First-principles data

| Crystal | System | Theory | Remark | Result |
|---|---|---|---|---|
| N substituting for Si at the C54-TiSi$_2$(111)/Si(001) interface | impurity sheet density 1.12×10¹⁴ cm⁻² | HSE | another sort of site lies lower; the reference site may not be converged; an idealized interface; the same calculation in r2SCAN failed its lab check | segregation energy E$_{seg}$ referenced to C54-TiSi$_2$ bulk (negative = favors interface) -3.27 eV |
| TiSi(111)/Si(001) junction with W replacing Ti at the interface | impurity sheet density 1.12×10¹⁴ cm⁻² | r²SCAN | an idealized interface; this method failed its lab check | energy to transfer the dopant from the TiSi interior to the interface -0.49 eV; ΔΦ$_{Bn}$ (doped − undoped) -0.05 eV |
| substitutional C on the Si site at the ScSi(010)/Si(001) interface | impurity sheet density 0.42×10¹⁴ cm⁻² | r²SCAN | another sort of site lies lower; an idealized interface; this method failed its lab check | segregation energy relative to bulk silicon -0.40 eV; energy to transfer the dopant from the ScSi interior to the interface -1.33 eV |
| Mo(110)/4H-SiC(0001) interface with S on the C site | impurity sheet density 1.22×10¹⁴ cm⁻² | r²SCAN | the reference site may not be converged; a lone dopant may differ; an idealized interface; this method failed its lab check on Si and Ge | segregation energy E$_{seg}$ referenced to 4H-SiC bulk (negative = favors interface) -3.93 eV |
| substitutional W on the Ni site at the NiSi$_{0.5}$Ge$_{0.5}$(10-1)/Si$_{0.5}$Ge$_{0.5}$(111) interface | impurity sheet density 1.88×10¹⁴ cm⁻² | HSE | a nearly equal site gives another shift; an idealized interface; the same calculation in r2SCAN failed its lab check | energy to transfer the dopant from the NiSi$_{0.5}$Ge$_{0.5}$ interior to the interface -0.95 eV; ΔΦ$_{Bn}$ (doped − undoped) 0.07 eV |
| C_Ge at the GaAs/Ge(001) heterointerface | impurity sheet density 1.55×10¹⁴ cm⁻² | r²SCAN | - | segregation energy relative to bulk germanium -0.33 eV; change in ΔE$_v$ and ΔE$_c$ (GaAs − Ge) 0.07 eV |
| In in place of Si at the interface of NiSi2(001) on Si(001) | 1.69×10¹⁴ per cm² | r²SCAN | an idealized interface; this method failed its lab check | segregation energy relative to bulk silicon -0.73 eV; energy to transfer the dopant from the NiSi$_2$ interior to the interface -0.21 eV; partitioning energy (bulk NiSi$_2$ minus bulk Si) -0.53 eV; ΔΦ$_{Bn}$ (doped − undoped) -0.05 eV |
| Mg substituting for Ga at the Pt(311)/GaN(10-10) interface | impurity sheet density 2.02×10¹⁴ cm⁻² | HSE | the reference site may not be converged; an idealized interface; the same calculation in r2SCAN failed its lab check on Si and Ge | energy to transfer the dopant from the GaN interior to the interface -1.76 eV |
| S substituting for N at the Pt(311)/GaN(10-10) interface | impurity sheet density 0.67×10¹⁴ cm⁻² | r²SCAN | the reference site may not be converged; an idealized interface; this method failed its lab check on Si and Ge | energy to transfer the dopant from the GaN interior to the interface -1.80 eV |
| NiSi(001)/Si(001) interface with Co substituted for Ni | impurity sheet density 1.12×10¹⁴ cm⁻² | HSE | the contact is strongly strained; an idealized interface; the same calculation in r2SCAN failed its lab check | energy to transfer the dopant from the NiSi interior to the interface 0.01 eV |
| Cd substituting for Ga or In at the In$_{0.5}$Ga$_{0.5}$P/GaAs(001) interface | impurity sheet density 0.78×10¹⁴ cm⁻² | r²SCAN | - | energy to transfer the dopant from the GaAs interior to the interface -0.10 eV; energy to transfer the dopant from the In$_{0.5}$Ga$_{0.5}$P interior to the interface -0.13 eV |
| H interstitial at the MoSi$_2$(110)/Si(111) interface | impurity sheet density 1.95×10¹⁴ cm⁻² | HSE | the contact is strongly strained; an idealized interface; the same calculation in r2SCAN failed its lab check | segregation energy relative to bulk silicon -1.72 eV; energy to transfer the dopant from the MoSi$_2$ interior to the interface -1.31 eV; partitioning energy (bulk MoSi$_2$ minus bulk Si) -0.41 eV |
| Cu as an interstitial at the interface of Si0.5Ge0.5 on Si(001) | 0.84×10¹⁴ per cm² | r²SCAN | another sort of site lies lower; the alloy is an ordered stand-in | segregation energy relative to bulk silicon 0.00 eV; energy to transfer the dopant from the Si$_{0.5}$Ge$_{0.5}$ interior to the interface -0.26 eV |
| Se_Ge or Se_Si at the Si$_{0.5}$Ge$_{0.5}$/Ge(001) heterointerface | impurity sheet density 0.78×10¹⁴ cm⁻² | r²SCAN | the alloy is an ordered stand-in | segregation energy relative to bulk germanium -0.13 eV; energy to transfer the dopant from the Si$_{0.5}$Ge$_{0.5}$ interior to the interface 0.07 eV |
| Cu as an interstitial at the interface of Ge on Si0.25Ge0.75(001) | 0.79×10¹⁴ per cm² | r²SCAN | another sort of site lies lower; the alloy is an ordered stand-in | energy to transfer the dopant from the Si$_{0.25}$Ge$_{0.75}$ interior to the interface 0.02 eV; segregation energy relative to bulk germanium -0.13 eV |
| Ge/Si(111) heterojunction with Ga on an interfacial Ge or Si site | impurity sheet density 1.95×10¹⁴ cm⁻² | HSE | - | segregation energy relative to bulk silicon -0.53 eV; segregation energy relative to bulk germanium 0.08 eV; partition energy ΔE$_{part}$ (in Ge relative to in Si) -0.61 eV |
| phosphorus replacing silicon at the interface between TiN(111) and Si(111) | impurity sheet density 1.95×10¹⁴ cm⁻² | HSE | the reference site may not be converged; an idealized interface; the same calculation in r2SCAN failed its lab check | segregation energy relative to bulk silicon -1.03 eV |
| In replacing Si at the interface between Si(111) and SiO$_2$, abrupt interface structure | impurity sheet density 0.49×10¹⁴ cm⁻² | r²SCAN | an idealized interface; this method failed its lab check | segregation energy relative to bulk silicon -0.48 eV |
| NiGe(101)/Ge(111) junction with Sc replacing Ni at the interface | impurity sheet density 1.79×10¹⁴ cm⁻² | HSE | another sort of site lies lower; a nearly equal site gives another shift; a lone dopant may differ; an idealized interface; the same calculation in r2SCAN failed its lab check | energy to transfer the dopant from the NiGe interior to the interface -1.45 eV |
| Mg in place of Ga at the interface of HfN(111) on GaN(0001) | 2.85×10¹⁴ per cm² | HSE | another sort of site lies lower; the reference site may not be converged; a lone dopant may differ; an idealized interface; the same calculation in r2SCAN failed its lab check on Si and Ge | energy to transfer the dopant from the GaN interior to the interface -1.60 eV |
| Si(111)/SiO$_2$ interface with interstitial F, abrupt model | impurity sheet density 1.95×10¹⁴ cm⁻² | r²SCAN | another sort of site lies lower; an idealized interface; this method failed its lab check | segregation energy relative to bulk silicon -1.33 eV |
| C49-TiSi$_2$(010)/Si(001) interface with Pt substituted for Ti | impurity sheet density 1.69×10¹⁴ cm⁻² | r²SCAN | another sort of site lies lower; the contact is strongly strained; an idealized interface; this method failed its lab check | segregation energy from bulk C49-TiSi$_2$ -2.68 eV |
| substitutional W on the Ti site at the TiN(001)/In$_{0.5}$Ga$_{0.5}$As(001) interface | impurity sheet density 1.44×10¹⁴ cm⁻² | HSE | the contact is strongly strained; an idealized interface; the same calculation in r2SCAN failed its lab check on Si and Ge | energy to transfer the dopant from the TiN interior to the interface -0.47 eV |
| Cl as an interstitial at the interface of CoSi2(001) on Si0.5Ge0.5(001) | 0.81×10¹⁴ per cm² | r²SCAN | the contact is strongly strained; an idealized interface; this method failed its lab check | energy to transfer the dopant from the Si$_{0.5}$Ge$_{0.5}$ interior to the interface -0.72 eV; energy to transfer the dopant from the CoSi$_2$ interior to the interface -1.55 eV |
| Ti replacing Si at the interface between Si(001) and SiO$_2$, abrupt interface structure | impurity sheet density 1.69×10¹⁴ cm⁻² | HSE | another sort of site lies lower; an idealized interface; this method failed its lab check | segregation energy relative to bulk silicon -3.00 eV; electron potential energy step due to the dopant, SiO$_2$ side minus Si side -0.03 eV |
| substitutional Ga on the Ge site at the NiGe(212)/Ge(001) interface | impurity sheet density 1.55×10¹⁴ cm⁻² | r²SCAN | the contact is strongly strained; an idealized interface; this method failed its lab check | segregation energy relative to bulk germanium -0.53 eV; energy to transfer the dopant from the NiGe interior to the interface -0.17 eV; partitioning energy (bulk NiGe minus bulk Ge) -0.36 eV |
| Ge/Si(001) heterojunction with Mg on an interfacial Ge or Si site | impurity sheet density 0.84×10¹⁴ cm⁻² | r²SCAN | - | segregation energy relative to bulk silicon -1.05 eV; segregation energy relative to bulk germanium 0.13 eV |
| Si$_{0.75}$Ge$_{0.25}$/Si(110) heterojunction with Se on an interfacial Ge or Si site | impurity sheet density 1.19×10¹⁴ cm⁻² | r²SCAN | the alloy is an ordered stand-in | segregation energy relative to bulk silicon -0.06 eV; energy to transfer the dopant from the Si$_{0.75}$Ge$_{0.25}$ interior to the interface 0.02 eV; partitioning energy (bulk Si$_{0.75}$Ge$_{0.25}$ minus bulk Si) -0.08 eV |
| S in place of Si at the interface of NiSi2(001) on Si(001) | 1.69×10¹⁴ per cm² | HSE | a lone dopant may differ; an idealized interface; the same calculation in r2SCAN failed its lab check | segregation energy relative to bulk silicon -0.83 eV; energy to transfer the dopant from the NiSi$_2$ interior to the interface -0.69 eV; partitioning energy (bulk NiSi$_2$ minus bulk Si) -0.14 eV; ΔΦ$_{Bn}$ (doped − undoped) 0.00 eV |
| SiO$_2$/Si(001) graded interface with Ge substituted for Si | impurity sheet density 1.69×10¹⁴ cm⁻² | r²SCAN | an idealized interface; this method failed its lab check | segregation energy relative to bulk silicon -0.07 eV; electron potential energy step due to the dopant, SiO$_2$ side minus Si side -0.06 eV |
| F as an interstitial at the interface of NiGe(212) on Ge(001) | 1.55×10¹⁴ per cm² | r²SCAN | another sort of site lies lower; the contact is strongly strained; an idealized interface; this method failed its lab check | segregation energy relative to bulk germanium -1.29 eV; energy to transfer the dopant from the NiGe interior to the interface -2.34 eV; partitioning energy (bulk NiGe minus bulk Ge) 1.05 eV |
| aluminum replacing silicon at the interface between NiSi(001) and Si(001) | impurity sheet density 1.12×10¹⁴ cm⁻² | r²SCAN | the contact is strongly strained; an idealized interface; this method failed its lab check | segregation energy relative to bulk silicon -1.44 eV; energy to transfer the dopant from the NiSi interior to the interface -0.11 eV; partitioning energy (bulk NiSi minus bulk Si) -1.33 eV |